DFT results

Compound & Symmetry & Method & Remark & Highest optical phonon frequency at Γ [cm⁻¹] \\
\hline
Ir2Pt2Cu3 & C2/m, #12 & PET-OMat-S (machine-learned potential) & without LO-TO splitting & 226 \\